With r2SCAN, we obtain for Ta5BSn3 in P6_3/mcm, #193 (in the Zr5BSn3 lattice) a mean nearest-neighbour (NN) spacing of 2.659 Å and a mean distance between the Ta site and its first-shell neighbors of 2.779 Å. Calculations on Cr2TaC in Cmmm, #65 with PBEsol+DMFT yield a largest long-lived d-shell local moment in the paramagnetic state of 0.285 μ_B, a largest instantaneous d-electron local moment of 1.935 μ_B and a mass enhancement m*/m of 1.243. Calculations on Ni2Ag7 in I4/mmm, #139 with r2SCAN yield a mass density of 10.25 g/cm³, a mean nearest-neighbour (NN) spacing of 2.718 Å, a lattice constant a of 2.858 Å, a c-axis lattice parameter of 34.62 Å and an average nearest-neighbor distance at the 12-coordinate Ni site of 2.718 Å. Calculations on BiTi2Zr2Sb in I4mm, #107 with LDA yield a formation energy per atom of -0.55 eV per atom.